Computed values

| crystal | system | theory | remark | EB(Mo 3d5/2) (EF = 0, calibrated to one experimental line) [eV] | EB(Mo 3d5/2) − EB(substrate Mo 3d5/2) [eV] |
|---|---|---|---|---|---|
| clean Mo(110) surface | surface Mo atom (bonded to 10 Mo, and to S of the adsorbate; level with the adsorbate-free surface's top heavy atom) beside reacted SF4 (split into S (on Mo) and 4 × F (on Mo)), surface concentration Γ = 0.89 nm⁻² | RPBE ΔSCF on r2SCAN+rVV10 geometries | its lab check passed, but had no case like this; other products may be lower | 227.75 | -0.14 |